Simulation summary

1. amorphous InGaZnO4 (cooled at 3 K/ps), Zn atom (neighbours O at 1.98, 2.02, 2.04, 2.06 and 2.25 Å; nearest metal Ga at 2.95 Å), defect-free, quenched sample 7: LAK ΔSCF on r2SCAN geometries (remark: not checked against measurements; a learned potential made the glass) core-level Zn 2p binding-energy shift (relative to its element's mean in the defect-free film) 0.01 eV